Calculated properties

With DFT (PBEsol), we obtain for Ga2AlAs3 (space group I-4m2) (+0.75% strain applied along the [100] axis) a hole mass (harmonic mean over directions) of 0.120 m_e, an energy relative to the unstrained cell of 0.407 meV/atom and a uniaxial stress, positive in tension of 0.797 GPa.
With DFT (PBEsol), we obtain for NaCl-type SrO (under biaxial strain of +1.5% in the (001) plane) a hole mass (harmonic mean over directions) of 0.836 m_e, an energy relative to the unstrained cell of 4.452 meV/atom and a mean in-plane stress, positive in tension of 2.796 GPa.